Simulation summary

## Fd-3m silicon host with indium impurities at 3.12% occupancy of the Si site (1.5×10²¹ cm⁻³), neutral dopants arranged periodically, fixed undoped r2SCAN cell, without spin-orbit interaction
TASK on r2SCAN geometries results
remark: the same calculation in HSE06 missed its lab check
calculated change in the band gap on doping (between the host-like band edges): -0.215 eV

## gas-phase reaction SnH3(hmds) → SnH3 + hmds, hmds: bis(trimethylsilyl)amido
ωB97M-V//PBE0-D3(BJ) results
remark: not checked against measurements
bond dissociation enthalpy at 298 K: 335.3 kJ/mol
Gibbs energy of reaction at 298 K and 1 bar: 279 kJ/mol
Gibbs energy of reaction at 500 K and 1 bar: 240 kJ/mol
Gibbs energy of reaction at 700 K and 1 bar: 203 kJ/mol

## a-Ga-Zn-O (Ga:Zn = 1:1) containing an H_i defect, q = +1, O–H group with O–Ga = 1.88, 1.90 Å and H···O = 1.73 Å to the next O
r²SCAN results
remark: a learned potential made the glass; this method's wavenumbers just missed their lab check
harmonic O-H stretch wavenumber: 2994 cm-1
O-H bond length: 1.003 Å
Bader charge of H: 0.64 e

## Y-doped, O-deficient Pca2_1 Hf0.5Zr0.5O2 with Y on 6.25% of cation sites and O vacancies on 1.56% (charge-compensating) plus 3.12% (uncompensated) of the O sites, fully relaxed, one Hf15Zr15Y2O61 SQS, uniform switching through the tetragonal P4_2/nmc structure
HSE06 on r2SCAN+rVV10 geometries results
remark: not checked against measurements
switching barrier: 41.0 meV per formula unit

## bilayer of H-MoSTe (Te-Mo-S from the bottom) on WSe2 sliding from AbA BaB to AbA CbC stacking, stacking notation starts at the bottom, capitals mark anions, common in-plane lattice imposed on the layers
rev-vdW-DF2 results
remark: not checked against measurements
lattice constant: 3.319 Å
change in the electrostatic potential step (vacuum above minus below): 30.3 mV
switchable 2D polarization (half the magnitude of the change in the vertical dipole per area): 0.134 pC/m

## β-N4Si3 (space group P6_3/m), Fe_{i}, total spin moment of 3 μB in the -1 charge state and 2 μB in the -2 charge state, with a metastable structure in the -2 charge state
HISS results
remark: a real capture probably passes through an excited state; such barriers missed their lab check, and real ones can be far lower
classical capture barrier from the configuration-coordinate curves (electron capture at charge -1): 0.02 eV
Marcus capture barrier (electron capture at charge -1): 0.01 eV

## bilayer of a-Al2O3 on top of a-InGaZn4O7, mean line of the regular Zn atoms inside the amorphous InGaZn4O7 in a stack
PBEsol on HSE06 geometries results
remark: one small model of the interface
standard deviation over atoms of the initial-state Zn 2p shift: 0.23 eV

## TiAl (space group P4/mmm), C trapped at a vacancy of Al, C next to 4 Ti and 1 Al
r²SCAN results
remark: not checked against measurements; run without spin, though r2SCAN would give the crystal moments
binding energy of interstitial C to the vacancy (positive if they attract, without zero-point energy): 0.20 eV
binding energy of interstitial C to the vacancy (positive if they attract, with zero-point energy): 0.21 eV

## pristine TiN(100), surface Ti atom (bonded to 5 N, and to O of the adsorbate; 0.1 Å below the adsorbate-free surface's top heavy atom) beside intact adsorbed acetic acid, at a coverage of 0.86/nm²
r2SCAN ΔSCF on r2SCAN+rVV10 geometries results
remark: its lab check passed, but had no case like this; its calibration, in a metal, may not carry over
core-level Ti 2p3/2 binding energy (from the Fermi level, calibrated to one measured line): 454.92 eV

## p(2×1)-O/Mo(110) (0.5 ML, threefold hollow), O atom (bonded to C) of intact adsorbed tricarbonyl(1,3-cyclohexadiene)ruthenium, at a coverage of 0.89/nm²
r2SCAN on r2SCAN+rVV10 geometries results
remark: at best metastable, as a reacted form is lower
Bader charge of O (ground state): -1.14 e
Bader charge of O (with the core hole, counting its charge): -0.72 e
adsorbate's gain of Bader electrons with the core hole (which overstates the charge transfer): 0.85

## the gas-phase dissociative electron attachment e⁻ + AsH2I → AsHI + H⁻
PBE0-D3(BJ)//ωB97X-D3(BJ) results
remark: not checked against measurements
thermochemical threshold energy at 0 K: 2.24 eV

## N on O's site in amorphous In-Ga-Zn oxide (In:Ga:Zn = 3:1:1), at an O site originally bonded to In at 2.12 Å, In at 2.24 Å, In at 2.34 Å, In at 2.37 Å
HSE06 results
remark: a learned potential made the glass; not checked against measurements, and a related check on crystals missed; the RPA puts such levels lower in energy; one site in one model; includes a lasting rearrangement of the glass
transition level below conduction band (+1/-1): 0.35 eV

## SnH2Cl + Cl⁺ + 2e⁻ channel in the electron ionization of gas-phase SnH2Cl2
r2SCAN-D4//ωB97X-D3(BJ) results
remark: not checked against measurements
thermochemical threshold energy at 0 K: 16.87 eV

## free-standing ZrO2 slab (parent phase: tetragonal P42/nmc, orientation: (100), cation layers: 8), indexed with a = 3.6 Å, b = 3.6 Å, c = 5.2 Å, clean slab biaxially strained by -3%
r2SCAN on r2SCAN+rVV10 geometries results
remark: not checked against measurements; the film left that phase as it relaxed, and what it became depends on the search
excess energy per surface area (mean of both faces, relative to the equally strained crystal): 1.215 J/m²
energy relative to the bulk monoclinic (P21/c) phase without strain: 488.6 meV per cation
magnitude of the difference between its faces' vacuum levels: 0.00 eV

## sapphire (Al2O3), Zr_{Al}, charge 0, spin 1/2, about C1 symmetry, nucleus: Al with 6 O at 1.84 to 1.97 Å, 3.57 Å from the atom with the most spin
DD-PBE0 on HSE06 geometries results
net spin on the atom (in its Voronoi cell): 0.001 electrons

## a-In–Ga–Zn–O with cation ratio In:Ga:Zn = 5:1:6, O atom (bonded to 3 In and 1 Zn; 2.18 Å from the defect) at interstitial H (charge +1; as a hydroxyl; nearest metals Zn at 2.2 Å, Zn at 2.5 Å, In at 2.6 Å, In at 2.7 Å and Ga at 2.9 Å)
HSE06 on r2SCAN geometries results
remark: such values missed their lab check; a learned potential made the glass
quadrupole coupling C_Q of ¹⁷O: 4.02 MHz

## Co(CH2CHCH2) surface species on a CoSi2(111) slab with silicon termination
rev-vdW-DF2 results
shortest bond from adsorbate Co to surface Si: 2.32 Å
shortest bond from adsorbate Co to surface Co: 2.65 Å
longest Co-C bond length within the adsorbate: 2.12 Å
C-H bond length within the adsorbate: 1.09 Å
C-C bond length within the adsorbate: 1.42 Å

## Σ3 (55-1)/(117)[1-10] asymmetric tilt grain boundary in fluorite NiSi2
PBEsol results
remark: not checked against measurements
grain boundary energy: 0.785 J/m²

## surface reaction PO(ads) → O(ads) + P(ads) on Rh(111)
rev-vdW-DF2 results
O-P distance in the transition state (breaking bond): 2.12 Å
magnitude of the transition state's imaginary frequency (rigid slab): 288 cm-1
net Bader charge on the adsorbate in the transition state: -0.38 e
zero-point correction to the forward barrier: -0.04 eV

## OH-terminated amorphous HfO2 (6.7 OH nm⁻²), (cyclopentadienyl)tris(dimethylamido)hafnium adsorbed on a full inhibitor layer of butyltrihydroxysilane (bound by Si(nBu)(OH)3 + OH* → SiC4H11O3* + H2O; 4.2 per nm²), less one molecule per cell,, cell footprint 1.19 nm²
optB88-vdW//r2SCAN+rVV10 results
remark: not checked against measurements; includes a rearrangement of the surface; one patch of a glass that a learned potential made; the reference layer relaxed to a lower form
molecular adsorption energy (negative if bound): -1.14 eV

## Al-doped rutile TiO2 with 2 Al replacing Ti and 1 O vacancy per 8 formula units, most stable configuration found, (101)-oriented film, +1% in-plane biaxial strain, P1 symmetry, axes of the ideal rutile cell, monodomain at 0 K and fixed strain
PBEsol results
remark: the same calculation in r2SCAN+rVV10 missed its lab check; r2SCAN+rVV10 missed a lab check of how strain shifts anatase's soft mode; undoped rutile TiO2 comes out much too soft
polarization induced by 1 MV/cm (normal to the film, in the softer sense): 6.16 μC/cm²
energy density stored at 1 MV/cm (normal to the film, in the softer sense): 3.06 J/cm³

## wurtzite Al0.67Sc0.33N co-doped with Ca on 4.17% of cation sites and O on 4.17% of anion sites, stress-free, single Al30Sc16Ca2N46O2 special quasirandom structure, collective polarization reversal through the hexagonal-BN-like intermediate
r²SCAN results
remark: the same calculation in r2SCAN+rVV10 missed its lab check; real films switch at far lower fields
intrinsic coercive field from the path's steepest slope (forward): 13.0 MV/cm
intrinsic coercive field from the path's steepest slope (backward): 14.2 MV/cm

## InN, C_{i}
r2SCAN with HSE06 band edges results
remark: a further charge may be stable; a lower state may be missing; this method missed its lab check
highest stable charge: 4 e
lowest stable charge: 0.00 e

## SiO2 on Si(001) (model 3), O atom (bonded to 2 Si at 1.62 to 1.64 Å with an angle of 132°; 3.9 Å from the defect's centre; 1.7 Å into the Si from the interface) at a regular Si-Si bond with added H (charge -1; 0.5 Å into the Si from the interface) in a stack
HSE06 results
remark: one small model of the interface; the passivant doesn't stay bonded at the defect; the named bond stays whole, and another breaks
intrinsic-atomic-orbital (IAO) charge of O (ground state): -0.92 e